According to HSE06 + SOC, β-K2Te2 (P63/mmc) has an intrinsic carrier concentration at 600 K of 3.5e+14 cm^-3 and an intrinsic carrier concentration at 900 K of 3.6e+16 cm^-3. At the r²SCAN + SOC level, YInSeS (P-6m2) (remark: The undoped crystal's own electrons and holes change the coefficient by 10 μV/K or more up to 10¹⁸ per cm³ at 900 K, and the second set's often at heavier doping and lower temperature too. Those values hang on the gap, and on giving electrons and holes the same relaxation time. r2SCAN usually makes a gap too narrow. HSE06 gives these bands a gap of 1.16 eV) shows an intrinsic carrier concentration at 600 K of 4.9e+15 cm^-3 and an intrinsic carrier concentration at 900 K of 2.2e+17 cm^-3. According to r²SCAN + SOC, hexagonal Ge2Sb2Te5 (P-3m1) (remark: The undoped crystal's own electrons and holes change the coefficient by 10 μV/K or more up to 10¹⁹ per cm³ at 300 K, up to 10²⁰ at 600 K and up to 10²⁰ at 900 K, and the second set's often at heavier doping and lower temperature too. Those values, of which some even have their sign reversed, hang on the gap, and on giving electrons and holes the same relaxation time. r2SCAN usually makes a gap too narrow. HSE06 gives these bands a gap of 0.09 eV) has an intrinsic carrier concentration at 300 K of 6.5e+18 cm^-3, an intrinsic carrier concentration at 600 K of 4.3e+19 cm^-3 and an intrinsic carrier concentration at 900 K of 1.1e+20 cm^-3. At the r²SCAN + SOC level, Cd2Sn2SbP3 (C2) (remark: The undoped crystal's own electrons and holes change the coefficient by 10 μV/K or more up to 10¹⁸ per cm³ at 600 K and up to 10¹⁹ at 900 K, and the second set's often at heavier doping and lower temperature too. Those values, of which some even have their sign reversed, hang on the gap, and on giving electrons and holes the same relaxation time. r2SCAN usually makes a gap too narrow. HSE06 gives these bands a gap of 0.79 eV) shows an intrinsic carrier concentration at 300 K of 3.3e+14 cm^-3, an intrinsic carrier concentration at 600 K of 9.3e+16 cm^-3 and an intrinsic carrier concentration at 900 K of 9e+17 cm^-3.